First-principles data

- SnS2 on Bi2Te3: HSE06 with r2SCAN's spin-orbit shift calculated band gap of SnS2 2.46 eV